Computed values

[DFT (r2SCAN)] ScNbB4 in P6/mmm: formation energy from the elements = -0.94 eV/atom
[r2SCAN+rVV10] CuS in F-43m, no spin: formation energy from the elements = -0.28 eV/atom; vs measured: CuS (hexagonal, P63/mmc): formation enthalpy = -53 kJ/mol
[r2SCAN+rVV10] ordered Cs0.25Na0.75GaSb4 in Pm: formation energy from the elements = -0.23 eV/atom
[r2SCAN+rVV10] Sb2Te3 in P-3m1: formation energy from the elements = -0.13 eV/atom; vs measured: Sb2Te3 (trigonal, R-3m): formation enthalpy = -57 kJ/mol
[DFT (r2SCAN)] Li2AuSn2 in I41/amd: formation energy from the elements = -0.29 eV/atom
[r2SCAN+rVV10] HgAlSi5As3 in P1: formation energy from the elements = -0.08 eV/atom
[DFT (r2SCAN)] HfSb in P213: formation energy from the elements = -0.61 eV/atom
[r2SCAN+rVV10] Rb3As9P2 in Pbcn: formation energy from the elements = -0.34 eV/atom